{"compound": "hcp Mg (0001) surface", "system": "12.8 Å thick film", "method": "LDA", "remark": "doubtful: it includes the strain energy of another functional's geometry", "surface energy [J/m²]": 0.63, "expt.": "Mg (P63/mmc): mean surface energy = 0.79 J/m²"}